Computed values

- dissociation of adsorbed CH3C(C)CH2 into CH3C(C)CH* and H* on Al-terminated Al3Ti(110): optB88-vdW//rev-vdW-DF2 (remark: not checked against measurements) reaction energy at infinite separation of the adsorbed species 0.09 eV
- BH2F(ads) → BHF(ads) + H(ads) on the Rh(211) surface: r2SCAN+rVV10//rev-vdW-DF2 (remark: not checked against measurements; the slab's lower magnetic state isn't used) reaction energy at infinite separation of the adsorbed species 0.59 eV
- step from cyclo[C(C(CH2)(CH3))CHCHC(CH3)CHCH]* and O* (initial state) to cyclo[C(C(CH)(CH3))CHCHC(CH3)CHCH]* and OH* (final state) on the Ru(10-11) facet: r2SCAN+rVV10//rev-vdW-DF2 (remark: not checked against measurements) reaction energy at infinite separation of the adsorbed species 0.36 eV
- elementary step CH3C* + * → CH3* + C* on Mo(321): RPBE//rev-vdW-DF2 (remark: not checked against measurements) reaction energy at infinite separation of the adsorbed species -0.34 eV
- dissociation of Al(CH3CH(CH2)CH3)(Me-amd)* into Al(Me-amd)* and CH3CH(CH2)CH3* on Al/Ni-terminated NiAl(110), Me-amd: N,N'-dimethylacetamidinate: rev-vdW-DF2 (remark: this method puts whole depositions too far uphill) reaction energy at infinite separation of the adsorbed species 0.69 eV
- Si(100)-(2×1) with one Si–NH2 and one Si–H on every dimer (same-side NH2 ordering along the row), reaction N-H* + MgCp2 → N-Mg(C5H5)* + CpH (first ligand exchange), A_cell = 1.18 nm²: r2SCAN+rVV10 (remark: not checked against measurements) reaction energy with reactants and products at infinite separation -0.04 eV, ΔE_rxn from separated reactants to products still adsorbed on the surface -0.43 eV, E_des of the gas-phase product 0.39 eV
- BBB(ads) → B2(ads) + B(ads) on the Ir(111) surface: optB88-vdW//rev-vdW-DF2 (remark: not checked against measurements) reaction energy at infinite separation of the adsorbed species -0.14 eV
- a-Si3N4 surface at coverages of 4.3 nm⁻² for F and 4.3 nm⁻² for NH, reaction Mo(CO)6 → Mo(CO)5* + CO, in-plane cell area 1.16 nm²: optB88-vdW//r2SCAN+rVV10 (remark: not checked against measurements; its edge-sharing tetrahedra may be unusually reactive; one patch of a glass that a learned potential made; the slab has a lower form) energy of the adsorbed products relative to the separated reactants -0.03 eV, reaction energy between isolated reactants and isolated products 0.27 eV, E_des of the gaseous product 0.31 eV
- SiH2I* dissociation to SiHI* + H* over the hexagonal MoSi2(10-11) surface with Si termination: r2SCAN+rVV10//rev-vdW-DF2 (remark: not checked against measurements; the surface itself rearranges) reaction energy at infinite separation of the adsorbed species -0.58 eV
- W (110), bare, reaction Mo(C6H6)2 → Mo(C6H6)* + C6H6*, in-plane cell area 1.13 nm²: rev-vdW-DF2//r2SCAN+rVV10 (remark: not checked against measurements; a structure isn't fully relaxed) energy of the adsorbed products relative to the separated reactants -4.83 eV
- the reaction EtCpH* → (EtCp)* + H* on Al-terminated RuAl(100), EtCpH: 1-ethylcyclopentadiene: optB88-vdW//rev-vdW-DF2 (remark: not checked against measurements) reaction energy at infinite separation of the adsorbed species -0.10 eV
- OH-terminated amorphous Al2O3 (7.2 OH nm⁻²), reaction HfCp2Cl2 → Hf(C5H5)2Cl* + Cl* (HfCp2Cl2 = dichlorobis(cyclopentadienyl)hafnium), in-plane cell area 1.11 nm²: rev-vdW-DF2//r2SCAN+rVV10 (remark: not checked against measurements; one patch of a glass that a learned potential made; the product isn't quite the equation's; the slab has a lower form) energy of the adsorbed products relative to the separated reactants -1.22 eV